compound; space group; system; method; remark; result
inverse spinel dizinc stannate; P4_122; lead substituting for zinc (PbZn), substitutional on Wyckoff site 4c, surrounded by 4 oxygen atoms at a mean 1.99 Å, atoms taken from and returned to the pure elements; r2SCAN with HSE06 band edges; not checked against measurements; "midgap formation energy 1.59 eV; favored charge state for the Fermi level at the gap center 1 e"
wurtzite gallium mononitride; -; interstitial fluorine (F(i)), chemical potentials referenced to the elemental phases; r2SCAN with HSE06 band edges; "a lower state may be missing; not checked against measurements"; "midgap formation energy 0.23 eV; favored charge state for the Fermi level at the gap center -1 e"
3C-carborundum; F-43m; vanadium substituting for silicon, chemical potentials referenced to the elemental phases; hybrid DFT (HSE06); "a lower state may be missing; a hybrid suits this metal reservoir poorly; not checked against measurements"; "midgap formation energy 1.71 eV; favored charge state for the Fermi level at the gap center 1 e; energy of formation for net charge +1 with the electron chemical potential at the VBM 0.60 eV; energy of formation for net charge 0 with the electron chemical potential at the VBM 1.80 eV; energy of formation for net charge -1 with the electron chemical potential at the VBM 3.86 eV"
wurtzite aluminium nitride; P6_3mc; interstitial silver (Ag(i)), chemical potentials referenced to the elemental phases; rev-vdW-DF2 with HSE06 band edges; "a lower state may be missing; not checked against measurements"; "midgap formation energy 7.73 eV; favored charge state for the Fermi level at the gap center 1 e"
HfZrO4; P-1; Gd on Zr's site, an ordered alloy, with the pure elements as reservoirs; rev-vdW-DF2 with HSE06 band edges; "the guest's 4f shell is frozen; not checked against measurements"; "midgap formation energy 1.22 eV; favored charge state for the Fermi level at the gap center -1 e"
alpha-trisilicon tetranitride; -; iron substituting for silicon (FeSi), substitutional on Wyckoff site 6c, surrounded by 4 nitrogen atoms at a mean 1.74 Å, atoms taken from and returned to the pure elements; hybrid DFT (HSE06); "a hybrid suits this metal reservoir poorly; not checked against measurements"; "midgap formation energy 2.85 eV; favored charge state for the Fermi level at the gap center -1 e; energy of formation for net charge +1 with the electron chemical potential at the VBM 4.76 eV; energy of formation for net charge 0 with the electron chemical potential at the VBM 4.83 eV; energy of formation for net charge -1 with the electron chemical potential at the VBM 5.92 eV; energy of formation for net charge -2 with the electron chemical potential at the VBM 9.90 eV"
YAG (yttrium aluminium garnet); -; tin substituting for aluminum (SnAl), 16a site, 6-fold coordinated by O, average neighbour distance 1.92 Å, with elemental reservoirs; r2SCAN with HSE06 band edges; not checked against measurements; "midgap formation energy 4.07 eV; favored charge state for the Fermi level at the gap center 1 e"
ZrO2; Pca21; C on O's site, on the 4a site with 3 Zr + 1 O neighbours at a mean 2.23 Å, with the pure elements as reservoirs; r2SCAN with HSE06 band edges; not checked against measurements; "midgap formation energy 8.41 eV; favored charge state for the Fermi level at the gap center 3 e"
Al3 N4 Y1; Cm; phosphorus substituting for aluminum (PAl), ordered-alloy cell, site 2a, N coordination number 4, mean distance to these N atoms 1.96 Å, with elemental reference states as the atomic chemical potentials; hybrid DFT (HSE06); not checked against measurements; "midgap formation energy 1.83 eV; favored charge state for the Fermi level at the gap center 2 e; energy of formation for net charge +2 with the electron chemical potential at the VBM -1.91 eV"
diamond cubic Si; Fd-3m; Bi on Si's site, with the pure elements as reservoirs; rev-vdW-DF2 with HSE06 band edges; not checked against measurements; "midgap formation energy 1.52 eV; favored charge state for the Fermi level at the gap center 1 e"
corundum (aluminum(III) oxide); -; palladium substituting for aluminum (PdAl), chemical potentials referenced to the elemental phases; r2SCAN with HSE06 band edges; not checked against measurements; "midgap formation energy 8.37 eV; favored charge state for the Fermi level at the gap center -1 e"
ferroelectric orthorhombic hafnium(IV) oxide; -; cadmium substituting for hafnium (CdHf), chemical potentials referenced to the elemental phases; rev-vdW-DF2 with HSE06 band edges; not checked against measurements; "midgap formation energy 7.21 eV; favored charge state for the Fermi level at the gap center -2 e"
tetragonal rutile tin(IV) oxide; -; fluorine substituting for oxygen (FO), chemical potentials referenced to the elemental phases; r2SCAN with HSE06 band edges; not checked against measurements; "midgap formation energy -1.85 eV; favored charge state for the Fermi level at the gap center 1 e"
zinc blende indium monophosphide; F-43m; bismuth substituting for phosphorus (BiP), chemical potentials referenced to the elemental phases; hybrid DFT (HSE06); not checked against measurements; "midgap formation energy 1.24 eV; favored charge state for the Fermi level at the gap center 0.00 e; energy of formation for net charge +1 with the electron chemical potential at the VBM 1.15 eV; energy of formation for net charge 0 with the electron chemical potential at the VBM 1.24 eV"
zinc oxide; -; K at the Zn position, μi = μi(pure element) for every species; r2SCAN with HSE06 band edges; "not converged with the cell's size; not checked against measurements"; "midgap formation energy 2.51 eV; favored charge state for the Fermi level at the gap center -1 e"
2H-MoS2; P63/mmc; Br on S's site, with the pure elements as reservoirs; hybrid DFT (HSE06); not checked against measurements; "midgap formation energy 1.63 eV; favored charge state for the Fermi level at the gap center 1 e; energy of formation for net charge +1 with the electron chemical potential at the VBM 0.91 eV; energy of formation for net charge 0 with the electron chemical potential at the VBM 1.78 eV; energy of formation for net charge -1 with the electron chemical potential at the VBM 3.19 eV"
zinc telluride (ZnTe); F-43m; interstitial cobalt (Co(i)), chemical potentials referenced to the elemental phases; hybrid DFT (HSE06); "a lower state may be missing; a hybrid suits this metal reservoir poorly; not checked against measurements"; "midgap formation energy 1.18 eV; favored charge state for the Fermi level at the gap center 1 e; energy of formation for net charge +1 with the electron chemical potential at the VBM 0.02 eV; energy of formation for net charge 0 with the electron chemical potential at the VBM 2.26 eV; energy of formation for net charge -1 with the electron chemical potential at the VBM 4.50 eV"
α-aluminium trifluoride; R-3c; cobalt substituting for aluminum (CoAl), chemical potentials referenced to the elemental phases; r2SCAN with HSE06 band edges; not checked against measurements; "midgap formation energy 7.07 eV; favored charge state for the Fermi level at the gap center -1 e"
2H-WS2; P63/mmc; Ag on W's site, with the pure elements as reservoirs; r2SCAN+rVV10 with HSE06 band edges; not checked against measurements; "midgap formation energy 6.42 eV; favored charge state for the Fermi level at the gap center -1 e"
Dy2O3; Ia-3; F on O's site, with the pure elements as reservoirs; rev-vdW-DF2 with HSE06 band edges; "the guest's 4f shell is frozen; not checked against measurements"; "midgap formation energy -0.97 eV; favored charge state for the Fermi level at the gap center 1 e"
CuAu-I GaAlAs2; -; interstitial boron (B(i)), atomically ordered alloy, each species in equilibrium with its pure elemental phase; hybrid DFT (HSE06); "a lower state may be missing; not checked against measurements"; "midgap formation energy 4.01 eV; favored charge state for the Fermi level at the gap center 1 e; energy of formation for net charge +1 with the electron chemical potential at the VBM 3.08 eV; energy of formation for net charge -1 with the electron chemical potential at the VBM 5.67 eV"
Ge1 Si3; P-4m2; interstitial oxygen (O(i)), atomically ordered alloy, each species in equilibrium with its pure elemental phase; r2SCAN with HSE06 band edges; "a lower state may be missing; not checked against measurements"; "midgap formation energy -2.83 eV; favored charge state for the Fermi level at the gap center 0.00 e"
3R-indium(II) selenide; -; interstitial sodium (Na(i)), chemical potentials referenced to the elemental phases; rev-vdW-DF2 with HSE06 band edges; "a lower state may be missing; not checked against measurements"; "midgap formation energy -1.09 eV; favored charge state for the Fermi level at the gap center 1 e"
zinc blende aluminum monophosphide; F-43m; fluorine substituting for phosphorus (FP), chemical potentials referenced to the elemental phases; r2SCAN with HSE06 band edges; not checked against measurements; "midgap formation energy -1.01 eV; favored charge state for the Fermi level at the gap center 2 e"
orthorhombic germanium(II) selenide; -; zinc substituting for germanium (ZnGe), chemical potentials referenced to the elemental phases; r2SCAN+rVV10 with HSE06 band edges; not checked against measurements; "midgap formation energy -0.41 eV; favored charge state for the Fermi level at the gap center 0.00 e"
IGZO (ZnInGaO4); R3m; manganese substituting for zinc (MnZn), chemical potentials referenced to the elemental phases; rev-vdW-DF2 with HSE06 band edges; not checked against measurements; "midgap formation energy -1.21 eV; favored charge state for the Fermi level at the gap center 2 e"
Al7 N8 Sc1; Cm; interstitial titanium (Ti(i)), atomically ordered alloy, each species in equilibrium with its pure elemental phase; hybrid DFT (HSE06); "a lower state may be missing; a hybrid suits this metal reservoir poorly; not checked against measurements"; "midgap formation energy 3.35 eV; favored charge state for the Fermi level at the gap center 2 e; energy of formation for net charge +4 with the electron chemical potential at the VBM -5.59 eV; energy of formation for net charge +3 with the electron chemical potential at the VBM -4.37 eV; energy of formation for net charge +2 with the electron chemical potential at the VBM -2.03 eV; energy of formation for net charge +1 with the electron chemical potential at the VBM 1.78 eV"
cubic yttrium sesquioxide; Ia-3; interstitial ruthenium (Ru(i)), chemical potentials referenced to the elemental phases; r2SCAN with HSE06 band edges; "a lower state may be missing; not checked against measurements"; "midgap formation energy 3.27 eV; favored charge state for the Fermi level at the gap center 2 e"
cubic boron monoarsenide; F-43m; interstitial tantalum (Ta(i)), chemical potentials referenced to the elemental phases; rev-vdW-DF2 with HSE06 band edges; "a lower state may be missing; not checked against measurements"; "midgap formation energy 5.98 eV; favored charge state for the Fermi level at the gap center 1 e"
lead zirconate titanate 50/50 (Pb2ZrTiO6); R3m; arsenic substituting for lead (AsPb), 3a site, 9-fold coordinated by O, average neighbour distance 2.77 Å, with elemental reservoirs; hybrid DFT (HSE06); not checked against measurements; "midgap formation energy 0.17 eV; favored charge state for the Fermi level at the gap center 1 e; energy of formation for net charge +3 with the electron chemical potential at the VBM -2.73 eV; energy of formation for net charge +1 with the electron chemical potential at the VBM -1.80 eV; energy of formation for net charge 0 with the electron chemical potential at the VBM 1.45 eV"
magnesium monoxide (MgO); Fm-3m; bromine substituting for oxygen (BrO), chemical potentials referenced to the elemental phases; r2SCAN with HSE06 band edges; "not converged with the cell's size; not checked against measurements"; "midgap formation energy 7.04 eV; favored charge state for the Fermi level at the gap center 1 e"
wurtzite cadmium monosulfide; P6_3mc; magnesium substituting for cadmium (MgCd), chemical potentials referenced to the elemental phases; r2SCAN+rVV10 with HSE06 band edges; not checked against measurements; "midgap formation energy -1.71 eV; favored charge state for the Fermi level at the gap center 0.00 e"